First-principles data

Cs3NaTe2 (Cmcm), element: Cs / PBEsol, harmonic / single-axis r.m.s. vibration amplitude of cesium at 298 K calculated with the PBEsol functional 0.198 Å